Computed values

N12 run on NbO in Pm-3m, +1% uniaxial strain along [111] finished: min. optical phonon freq. at Γ (imag. as negative) = 181.8 cm-1
rev-vdW-DF2 run on Na3Ag3Sb2 in R-3m finished: mean atomic volume = 26.1 A^3/atom
LDA run on TlHSe in P-1 (remark: doubtful: it relaxed to a cell whose proportions differ from the given one's by over 8%) finished: mean atomic volume = 23.3 A^3/atom
r²SCAN run on In2GaAl3N6 in P3m1 (remark: without LO-TO splitting) finished: highest Γ-point phonon frequency = 829 cm-1